Relaxed structures from a DFT study of atomic H adsorbed on Al-terminated θ-CuAl2(001) precovered with 2.2 dmap per nm²

They can include metastable forms and reference structures, such as a clean host or a free molecule. Learned potentials proposed many of the starting structures, and made any amorphous part.

A slab (Al80C20Cu30H49N4O4), relaxed in rev-vdW-DF2 with the first 60 atoms held:
187
Lattice="13.5152 0 0 0 13.5152 0 0 0 27.5" pbc="T T F"
Al 2.275 0.068 6
Al 5.474 0.428 6
Al 13.447 2.275 6
Al 3.131 2.635 6
Al 7.681 2.771 6
Al 10.88 3.131 6
Al 5.338 4.978 6
Al 8.537 5.338 6
Al 13.087 5.474 6
Al 2.771 5.834 6
Al 10.744 7.681 6
Al 0.428 8.041 6
Al 4.978 8.177 6
Al 8.177 8.537 6
Al 2.635 10.384 6
Al 5.834 10.744 6
Al 10.384 10.88 6
Al 0.068 11.24 6
Al 8.041 13.087 6
Al 11.24 13.447 6
Cu 0 0 7.218
Cu 9.461 1.352 7.218
Cu 5.406 2.703 7.218
Cu 1.352 4.055 7.218
Cu 10.812 5.406 7.218
Cu 6.758 6.758 7.218
Cu 2.703 8.109 7.218
Cu 12.164 9.461 7.218
Cu 8.109 10.812 7.218
Cu 4.055 12.164 7.218
Al 3.987 0.924 8.435
Al 7.186 1.284 8.435
Al 11.736 1.419 8.435
Al 1.419 1.779 8.435
Al 9.393 3.627 8.435
Al 12.591 3.987 8.435
Al 3.627 4.122 8.435
Al 6.826 4.482 8.435
Al 1.284 6.33 8.435
Al 4.482 6.69 8.435
Al 9.033 6.826 8.435
Al 12.232 7.186 8.435
Al 6.69 9.033 8.435
Al 9.889 9.393 8.435
Al 0.924 9.529 8.435
Al 4.122 9.889 8.435
Al 12.096 11.736 8.435
Al 1.779 12.096 8.435
Al 6.33 12.232 8.435
Al 9.529 12.591 8.435
Cu 0 0 9.653
Cu 9.461 1.352 9.653
Cu 5.406 2.703 9.653
Cu 1.352 4.055 9.653
Cu 10.812 5.406 9.653
Cu 6.758 6.758 9.653
Cu 2.703 8.109 9.653
Cu 12.164 9.461 9.653
Cu 8.109 10.812 9.653
Cu 4.055 12.164 9.653
Al 3.095 2.575 10.717
Al 10.968 3.084 10.743
Al 8.514 5.269 10.716
Al 2.589 10.414 10.741
Al 5.79 10.701 10.738
Al 10.415 10.953 10.698
Al 2.248 0.035 10.826
Al 5.482 0.44 10.821
Al 7.676 2.709 10.818
Al 5.299 4.976 10.773
Al 13.122 5.496 10.776
Al 2.733 5.832 10.819
Al 10.693 7.733 10.791
Al 0.456 8.033 10.775
Al 4.951 8.181 10.8
Al 8.183 8.567 10.842
Al 8.037 13.108 10.832
Al 11.266 13.457 10.803
Al 0.003 2.232 10.903
Al 0.047 11.277 10.88
Cu 1.333 4.079 12.141
Cu 10.859 5.476 12.104
Cu 6.785 6.822 12.125
Cu 12.227 9.481 12.132
Cu 8.105 10.831 12.129
Cu 9.434 1.33 12.154
Cu 5.496 2.65 12.155
Cu 2.684 8.03 12.154
Cu 4.015 12.234 12.15
Cu 0.035 13.495 12.232
Al 12.467 7.163 12.834
Al 3.708 1.083 12.938
Al 9.43 3.695 12.942
Al 1.067 9.721 12.943
Al 6.341 12.354 12.872
Al 12.504 3.851 12.967
Al 3.665 4.034 12.969
Al 6.917 4.529 12.998
Al 4.528 6.554 13.002
Al 9.059 6.86 12.971
Al 6.452 9.155 12.985
Al 10 9.574 13.032
Al 9.809 12.498 12.975
Al 11.7 1.369 13.126
Al 3.972 9.966 13.104
Al 1.839 12.215 13.43
Al 7.401 1.723 13.508
Al 1.212 1.94 13.467
Al 1.806 6.099 13.529
Al 12.295 11.63 13.49
O 6.779 0.033 14.244
O 0.091 6.668 14.23
O 9.524 8.195 14.274
H 0.955 2.219 15.066
H 7.91 9.086 15.23
O 12.673 11.309 15.195
H 11.192 6.897 15.445
H 7.924 6.549 15.467
C 8.825 8.522 15.508
H 11.74 5.212 15.631
C 13.331 6.689 15.642
H 6.187 11.226 15.599
H 3.911 12.738 15.607
H 0.405 0.315 15.684
N 7.644 2.094 15.708
H 9.734 2.432 15.74
H 8.726 3.908 15.738
N 2.173 5.985 15.716
H 3.696 7.444 15.702
H 7.941 11.544 15.662
N 1.856 12.309 15.715
C 6.726 13.33 15.665
H 2.856 0.658 15.781
H 5.517 2.238 15.815
H 6.391 3.782 15.816
H 4.072 5.067 15.76
H 2.056 8.106 15.754
H 10 10.321 15.832
H 2.685 3.94 15.88
H 1.243 10.302 15.929
H 3.013 10.555 15.883
H 5.725 0.124 16.02
H 11.498 0.133 16.005
H 8.778 0.353 15.974
H 0.55 4.708 16.034
C 11.914 6.25 15.959
H 13.474 7.728 15.999
C 6.962 11.878 16.037
C 8.814 2.887 16.137
C 2.698 7.303 16.138
C 3.016 13.136 16.107
C 6.411 2.75 16.199
C 3.075 4.919 16.198
C 8.419 7.224 16.21
H 6.107 8.522 16.24
C 7.78 0.727 16.26
C 0.826 5.749 16.276
C 2.06 10.954 16.264
C 0.624 12.935 16.287
C 9.72 9.399 16.367
C 12.904 12.029 16.367
H 5.734 6.796 16.492
H 9.33 6.714 16.559
H 10.653 8.872 16.624
C 11.705 12.892 16.781
H 10.813 12.26 16.896
H 11.74 6.321 17.045
C 6.179 7.701 16.969
H 6.935 11.757 17.133
H 8.864 2.921 17.242
H 2.756 7.36 17.242
H 13.072 11.29 17.182
H 3.156 13.107 17.206
H 6.394 2.763 17.306
H 3.14 4.952 17.303
H 9.195 9.665 17.296
H 0.86 13.28 17.316
H 7.71 0.747 17.366
H 0.836 5.868 17.377
N 7.56 7.469 17.366
H 2.094 10.99 17.37
H 11.894 13.41 17.736
H 7.26 5.414 17.912
H 5.575 7.964 17.851
C 7.633 6.38 18.328
H 8.673 6.235 18.655
H 7.022 6.624 19.209

A slab (Al80C20Cu30H49N4O4), relaxed in rev-vdW-DF2 with the first 60 atoms held:
187
Lattice="13.5152 0 0 0 13.5152 0 0 0 27.5" pbc="T T F"
Al 2.275 0.068 6
Al 5.474 0.428 6
Al 13.447 2.275 6
Al 3.131 2.635 6
Al 7.681 2.771 6
Al 10.88 3.131 6
Al 5.338 4.978 6
Al 8.537 5.338 6
Al 13.087 5.474 6
Al 2.771 5.834 6
Al 10.744 7.681 6
Al 0.428 8.041 6
Al 4.978 8.177 6
Al 8.177 8.537 6
Al 2.635 10.384 6
Al 5.834 10.744 6
Al 10.384 10.88 6
Al 0.068 11.24 6
Al 8.041 13.087 6
Al 11.24 13.447 6
Cu 0 0 7.218
Cu 9.461 1.352 7.218
Cu 5.406 2.703 7.218
Cu 1.352 4.055 7.218
Cu 10.812 5.406 7.218
Cu 6.758 6.758 7.218
Cu 2.703 8.109 7.218
Cu 12.164 9.461 7.218
Cu 8.109 10.812 7.218
Cu 4.055 12.164 7.218
Al 3.987 0.924 8.435
Al 7.186 1.284 8.435
Al 11.736 1.419 8.435
Al 1.419 1.779 8.435
Al 9.393 3.627 8.435
Al 12.591 3.987 8.435
Al 3.627 4.122 8.435
Al 6.826 4.482 8.435
Al 1.284 6.33 8.435
Al 4.482 6.69 8.435
Al 9.033 6.826 8.435
Al 12.232 7.186 8.435
Al 6.69 9.033 8.435
Al 9.889 9.393 8.435
Al 0.924 9.529 8.435
Al 4.122 9.889 8.435
Al 12.096 11.736 8.435
Al 1.779 12.096 8.435
Al 6.33 12.232 8.435
Al 9.529 12.591 8.435
Cu 0 0 9.653
Cu 9.461 1.352 9.653
Cu 5.406 2.703 9.653
Cu 1.352 4.055 9.653
Cu 10.812 5.406 9.653
Cu 6.758 6.758 9.653
Cu 2.703 8.109 9.653
Cu 12.164 9.461 9.653
Cu 8.109 10.812 9.653
Cu 4.055 12.164 9.653
Al 3.095 2.576 10.718
Al 10.966 3.084 10.742
Al 8.514 5.269 10.716
Al 2.589 10.414 10.742
Al 5.79 10.701 10.738
Al 10.415 10.953 10.698
Al 2.248 0.036 10.826
Al 5.481 0.441 10.822
Al 7.675 2.709 10.818
Al 5.298 4.976 10.773
Al 13.121 5.496 10.776
Al 2.732 5.832 10.82
Al 10.691 7.733 10.79
Al 0.455 8.033 10.776
Al 4.95 8.181 10.801
Al 8.182 8.567 10.842
Al 8.036 13.108 10.832
Al 11.266 13.457 10.803
Al 0.003 2.232 10.902
Al 0.047 11.277 10.88
Cu 1.332 4.08 12.141
Cu 10.857 5.476 12.103
Cu 6.783 6.823 12.125
Cu 12.226 9.482 12.132
Cu 8.104 10.83 12.129
Cu 9.432 1.33 12.154
Cu 5.494 2.651 12.155
Cu 2.682 8.03 12.156
Cu 4.015 12.234 12.151
Cu 0.034 13.496 12.232
Al 12.463 7.164 12.834
Al 3.708 1.083 12.939
Al 9.429 3.694 12.943
Al 1.065 9.721 12.944
Al 6.341 12.354 12.873
Al 12.502 3.851 12.965
Al 3.662 4.036 12.97
Al 6.916 4.53 12.996
Al 4.527 6.555 13.005
Al 9.058 6.861 12.971
Al 6.451 9.156 12.985
Al 9.999 9.574 13.032
Al 9.806 12.498 12.975
Al 11.698 1.369 13.126
Al 3.971 9.967 13.106
Al 1.837 12.215 13.43
Al 7.397 1.726 13.508
Al 1.211 1.941 13.468
Al 1.8 6.101 13.53
Al 12.293 11.631 13.489
O 6.782 0.033 14.245
O 0.082 6.665 14.232
O 9.524 8.194 14.275
H 0.953 2.22 15.067
H 7.922 9.105 15.231
O 12.665 11.314 15.195
H 11.172 6.848 15.438
H 7.897 6.567 15.458
C 8.828 8.527 15.509
H 11.742 5.17 15.616
C 13.313 6.668 15.644
H 6.205 11.224 15.601
H 3.905 12.728 15.614
H 0.403 0.318 15.684
N 7.626 2.103 15.709
H 8.694 3.925 15.74
N 2.163 5.989 15.718
H 3.668 7.466 15.709
H 7.957 11.556 15.67
N 1.849 12.308 15.718
C 6.725 13.332 15.666
H 2.855 0.653 15.785
H 5.497 2.231 15.8
H 9.713 2.458 15.756
H 6.359 3.781 15.806
H 4.072 5.093 15.766
H 2.019 8.107 15.755
H 10.032 10.304 15.843
H 2.699 3.95 15.884
H 1.228 10.303 15.93
H 2.999 10.549 15.886
H 5.721 0.117 16.017
H 11.495 0.143 16.001
H 8.772 0.372 15.985
H 0.554 4.692 16.026
C 11.901 6.208 15.951
H 13.442 7.706 16.011
C 6.973 11.882 16.041
C 8.787 2.907 16.144
C 2.67 7.313 16.141
C 3.011 13.13 16.111
C 6.384 2.75 16.19
C 3.077 4.934 16.203
C 8.4 7.232 16.205
H 6.117 8.585 16.244
C 7.769 0.738 16.265
C 0.817 5.736 16.274
C 2.046 10.951 16.266
C 0.618 12.938 16.288
C 9.735 9.386 16.374
C 12.895 12.034 16.367
H 5.708 6.864 16.466
H 9.303 6.707 16.554
H 10.657 8.841 16.632
C 11.697 12.901 16.777
H 10.803 12.272 16.89
H 11.721 6.269 17.037
C 6.168 7.751 16.959
H 6.943 11.762 17.136
H 8.827 2.945 17.25
H 2.724 7.371 17.245
H 13.06 11.296 17.183
H 3.149 13.101 17.211
H 6.359 2.764 17.297
H 3.138 4.968 17.308
H 9.211 9.657 17.302
H 0.853 13.282 17.317
H 7.693 0.76 17.37
H 0.824 5.849 17.376
N 7.543 7.484 17.36
H 2.08 10.986 17.373
H 11.886 13.419 17.733
H 5.566 8.013 17.843
H 7.188 5.43 17.876
C 7.584 6.38 18.307
H 8.618 6.204 18.636
H 6.976 6.628 19.19

A slab (Al80C20Cu30H49N4O4), relaxed in rev-vdW-DF2 with the first 60 atoms held:
187
Lattice="13.5152 0 0 0 13.5152 0 0 0 27.5" pbc="T T F"
Al 2.275 0.068 6
Al 5.474 0.428 6
Al 13.447 2.275 6
Al 3.131 2.635 6
Al 7.681 2.771 6
Al 10.88 3.131 6
Al 5.338 4.978 6
Al 8.537 5.338 6
Al 13.087 5.474 6
Al 2.771 5.834 6
Al 10.744 7.681 6
Al 0.428 8.041 6
Al 4.978 8.177 6
Al 8.177 8.537 6
Al 2.635 10.384 6
Al 5.834 10.744 6
Al 10.384 10.88 6
Al 0.068 11.24 6
Al 8.041 13.087 6
Al 11.24 13.447 6
Cu 0 0 7.218
Cu 9.461 1.352 7.218
Cu 5.406 2.703 7.218
Cu 1.352 4.055 7.218
Cu 10.812 5.406 7.218
Cu 6.758 6.758 7.218
Cu 2.703 8.109 7.218
Cu 12.164 9.461 7.218
Cu 8.109 10.812 7.218
Cu 4.055 12.164 7.218
Al 3.987 0.924 8.435
Al 7.186 1.284 8.435
Al 11.736 1.419 8.435
Al 1.419 1.779 8.435
Al 9.393 3.627 8.435
Al 12.591 3.987 8.435
Al 3.627 4.122 8.435
Al 6.826 4.482 8.435
Al 1.284 6.33 8.435
Al 4.482 6.69 8.435
Al 9.033 6.826 8.435
Al 12.232 7.186 8.435
Al 6.69 9.033 8.435
Al 9.889 9.393 8.435
Al 0.924 9.529 8.435
Al 4.122 9.889 8.435
Al 12.096 11.736 8.435
Al 1.779 12.096 8.435
Al 6.33 12.232 8.435
Al 9.529 12.591 8.435
Cu 0 0 9.653
Cu 9.461 1.352 9.653
Cu 5.406 2.703 9.653
Cu 1.352 4.055 9.653
Cu 10.812 5.406 9.653
Cu 6.758 6.758 9.653
Cu 2.703 8.109 9.653
Cu 12.164 9.461 9.653
Cu 8.109 10.812 9.653
Cu 4.055 12.164 9.653
Al 3.091 2.578 10.745
Al 8.516 5.27 10.723
Al 2.548 10.424 10.684
Al 10.415 10.944 10.701
Al 5.517 0.436 10.771
Al 13.457 2.254 10.812
Al 7.684 2.713 10.822
Al 10.93 3.101 10.774
Al 5.309 4.972 10.768
Al 13.123 5.481 10.79
Al 2.743 5.831 10.81
Al 10.727 7.718 10.801
Al 0.457 8.014 10.771
Al 4.949 8.188 10.807
Al 8.242 8.547 10.781
Al 5.786 10.712 10.752
Al 8.065 13.11 10.818
Al 11.257 13.446 10.792
Al 2.249 0.028 10.854
Al 0.019 11.262 10.866
Cu 1.343 4.09 12.143
Cu 10.879 5.453 12.124
Cu 6.798 6.831 12.125
Cu 12.227 9.466 12.139
Cu 8.111 10.838 12.126
Cu 9.454 1.344 12.162
Cu 5.513 2.656 12.152
Cu 2.701 8.019 12.153
Cu 4.055 12.228 12.155
Cu 0.012 13.436 12.185
Al 12.479 7.149 12.839
Al 6.387 12.425 12.838
Al 6.535 9.14 12.879
Al 1.055 9.698 12.932
Al 3.842 1.047 12.957
Al 9.409 3.718 12.96
Al 12.55 3.816 13.009
Al 3.675 4.032 12.984
Al 6.904 4.547 13.017
Al 4.538 6.521 12.985
Al 9.081 6.871 12.966
Al 10.006 9.598 13.041
Al 3.855 9.992 13.039
Al 9.809 12.506 12.977
Al 11.737 1.338 13.121
Al 1.347 1.813 13.132
Al 1.847 12.186 13.396
Al 7.431 1.773 13.523
Al 1.814 6.106 13.522
Al 12.282 11.619 13.493
H 5.249 9.521 14.072
O 6.821 0.074 14.234
O 0.11 6.684 14.237
O 9.532 8.213 14.277
H 7.881 9.067 15.202
O 12.664 11.366 15.212
H 0.424 0.371 15.528
H 7.964 6.542 15.482
H 11.239 7.028 15.469
C 8.812 8.538 15.497
C 13.373 6.784 15.648
H 6.081 11.294 15.563
H 3.923 12.689 15.623
C 6.7 13.374 15.649
H 2.93 0.655 15.724
N 7.671 2.111 15.737
H 11.756 5.34 15.71
N 2.206 6.051 15.732
H 3.756 7.475 15.664
H 2.131 8.173 15.705
H 7.844 11.541 15.671
N 1.852 12.351 15.69
H 9.77 2.387 15.757
H 6.47 3.835 15.842
H 8.806 3.891 15.771
H 4.093 5.111 15.783
H 9.913 10.386 15.804
H 11.494 0.242 15.914
H 5.551 2.318 15.854
H 2.701 4.005 15.925
H 1.166 10.369 15.937
H 2.943 10.567 15.915
H 5.697 0.202 15.964
H 8.755 0.341 16.019
C 11.953 6.385 16
H 0.024 7.837 15.952
C 6.87 11.912 16.023
H 0.564 4.815 16.115
C 2.758 7.369 16.11
C 3.035 13.138 16.088
C 6.461 2.806 16.231
C 8.867 2.866 16.163
C 3.097 4.985 16.23
C 8.445 7.238 16.215
C 0.631 13.04 16.207
C 7.761 0.738 16.283
C 0.862 5.86 16.313
H 6.12 8.532 16.286
C 1.997 11.002 16.273
C 12.9 12.15 16.34
C 9.667 9.461 16.35
H 5.773 6.792 16.483
H 9.372 6.756 16.561
H 10.617 8.975 16.62
C 11.705 13.033 16.72
H 10.813 12.404 16.86
C 6.205 7.689 16.987
H 11.791 6.5 17.084
H 6.81 11.789 17.117
H 2.826 7.459 17.212
H 13.075 11.459 17.195
H 3.147 13.138 17.191
H 0.86 13.456 17.21
H 6.45 2.824 17.338
H 8.925 2.893 17.269
H 3.167 5.033 17.334
H 9.125 9.717 17.273
H 7.662 0.751 17.387
H 0.883 6.022 17.409
N 7.59 7.468 17.377
H 2.019 11.059 17.378
H 11.895 0.073 17.653
H 7.313 5.407 17.909
H 5.599 7.917 17.877
C 7.678 6.373 18.329
H 8.722 6.236 18.649
H 7.071 6.605 19.217

A slab (Al80C20Cu30H49N4O4), relaxed in rev-vdW-DF2 with the first 60 atoms held:
187
Lattice="13.5152 0 0 0 13.5152 0 0 0 27.5" pbc="T T F"
Al 2.275 0.068 6
Al 5.474 0.428 6
Al 13.447 2.275 6
Al 3.131 2.635 6
Al 7.681 2.771 6
Al 10.88 3.131 6
Al 5.338 4.978 6
Al 8.537 5.338 6
Al 13.087 5.474 6
Al 2.771 5.834 6
Al 10.744 7.681 6
Al 0.428 8.041 6
Al 4.978 8.177 6
Al 8.177 8.537 6
Al 2.635 10.384 6
Al 5.834 10.744 6
Al 10.384 10.88 6
Al 0.068 11.24 6
Al 8.041 13.087 6
Al 11.24 13.447 6
Cu 0 0 7.218
Cu 9.461 1.352 7.218
Cu 5.406 2.703 7.218
Cu 1.352 4.055 7.218
Cu 10.812 5.406 7.218
Cu 6.758 6.758 7.218
Cu 2.703 8.109 7.218
Cu 12.164 9.461 7.218
Cu 8.109 10.812 7.218
Cu 4.055 12.164 7.218
Al 3.987 0.924 8.435
Al 7.186 1.284 8.435
Al 11.736 1.419 8.435
Al 1.419 1.779 8.435
Al 9.393 3.627 8.435
Al 12.591 3.987 8.435
Al 3.627 4.122 8.435
Al 6.826 4.482 8.435
Al 1.284 6.33 8.435
Al 4.482 6.69 8.435
Al 9.033 6.826 8.435
Al 12.232 7.186 8.435
Al 6.69 9.033 8.435
Al 9.889 9.393 8.435
Al 0.924 9.529 8.435
Al 4.122 9.889 8.435
Al 12.096 11.736 8.435
Al 1.779 12.096 8.435
Al 6.33 12.232 8.435
Al 9.529 12.591 8.435
Cu 0 0 9.653
Cu 9.461 1.352 9.653
Cu 5.406 2.703 9.653
Cu 1.352 4.055 9.653
Cu 10.812 5.406 9.653
Cu 6.758 6.758 9.653
Cu 2.703 8.109 9.653
Cu 12.164 9.461 9.653
Cu 8.109 10.812 9.653
Cu 4.055 12.164 9.653
Al 3.096 2.564 10.708
Al 10.702 7.71 10.739
Al 0.388 7.997 10.729
Al 5.012 8.237 10.696
Al 11.207 13.406 10.748
Al 2.271 0.014 10.825
Al 5.47 0.413 10.826
Al 7.708 2.781 10.787
Al 10.897 3.121 10.788
Al 5.28 5.008 10.797
Al 8.559 5.318 10.781
Al 13.07 5.49 10.779
Al 2.649 10.405 10.839
Al 5.851 10.752 10.774
Al 10.356 10.856 10.834
Al 0.117 11.251 10.797
Al 8.02 13.08 10.796
Al 13.494 2.256 10.861
Al 2.78 5.847 10.852
Al 8.155 8.551 10.856
Cu 9.447 1.409 12.14
Cu 5.445 2.727 12.127
Cu 1.378 4.098 12.127
Cu 10.786 5.352 12.129
Cu 6.823 6.762 12.139
Cu 2.713 8.123 12.129
Cu 12.133 9.527 12.13
Cu 8.119 10.741 12.172
Cu 4.019 12.163 12.185
Cu 0.109 13.493 12.199
Al 7.039 4.437 12.841
Al 3.796 1.074 12.945
Al 9.181 7.028 12.945
Al 0.927 9.623 12.859
Al 4.454 9.789 12.932
Al 11.949 11.858 12.947
Al 7.138 1.116 13.014
Al 11.78 1.407 12.954
Al 12.62 3.935 12.984
Al 3.626 4.082 13.02
Al 1.05 6.452 12.982
Al 4.579 6.809 13.006
Al 12.087 7.267 13.1
Al 6.32 12.15 13.117
Al 9.458 12.635 13.096
Al 1.271 1.929 13.415
Al 9.967 9.528 13.403
Al 9.921 3.442 13.519
Al 6.911 8.912 13.496
Al 1.954 12.494 13.538
O 8.207 3.995 14.227
O 4.087 5.469 14.278
O 1.38 10.75 14.274
H 0.85 2.131 14.996
H 2.862 9.513 15.027
H 2.414 6.319 15.171
O 7.322 8.647 15.206
C 2.1 10.224 15.413
H 5.847 4.413 15.49
C 3.361 5.829 15.488
H 8.51 11.199 15.527
H 2.546 3.823 15.553
C 7.979 4.132 15.641
H 11.893 4.789 15.647
H 12.064 10.236 15.563
H 4.136 0.14 15.718
N 10.321 3.382 15.713
H 10.276 5.507 15.716
H 4.364 7.739 15.722
N 10.015 9.738 15.668
H 3.88 11.424 15.676
H 10.96 11.631 15.719
N 2.245 12.704 15.717
H 12.208 2.418 15.754
H 6.337 2.72 15.754
H 0.647 8.663 15.786
H 2.732 1.231 15.944
H 10.797 1.328 15.872
H 8.166 5.19 15.916
H 9.447 7.722 15.938
H 11.21 8.017 15.898
H 0.202 12.165 15.938
C 6.558 3.767 16.02
H 6.11 10.994 15.983
H 0.565 0.387 16.132
H 8.671 2.165 16.124
C 10.897 4.689 16.101
C 11.151 10.602 16.054
C 2.85 11.396 16.062
C 3.154 0.251 16.201
C 11.206 2.299 16.19
C 8.764 10.36 16.2
C 8.981 3.208 16.308
C 3.032 4.546 16.254
C 4.182 6.817 16.298
C 10.244 8.403 16.261
C 1.18 9.45 16.346
C 7.561 9.418 16.344
H 0.717 5.87 16.361
C 0.917 12.885 16.354
H 0.358 4.133 16.576
H 3.974 4.09 16.594
H 5.162 6.392 16.565
H 0.443 10.097 16.841
C 6.344 10.251 16.763
H 5.473 9.592 16.888
H 6.413 3.905 17.105
C 0.806 5.027 17.063
H 1.784 8.956 17.125
H 10.981 4.761 17.203
H 3.64 7.067 17.223
H 7.78 8.718 17.181
H 11.285 10.587 17.154
H 8.984 10.782 17.202
H 2.892 11.277 17.163
H 3.273 0.17 17.299
H 11.275 2.327 17.295
H 9.013 3.381 17.402
N 2.199 4.795 17.429
H 10.271 8.471 17.366
H 0.997 12.742 17.449
H 6.525 10.781 17.712
H 1.896 2.738 17.968
H 0.224 5.269 17.966
C 2.288 3.696 18.38
H 3.336 3.541 18.677
H 1.707 3.941 19.281
